First-principles data

RbAgCrO4 (space group P-3m1) was studied in r²SCAN+rVV10, where its crystallographic density D$_{x}$ equals 4.88 g/cm³, its energy relative to the most stable decomposition products equals 75 meV atom⁻¹ and its atomization energy per atom equals 4.35 eV per atom.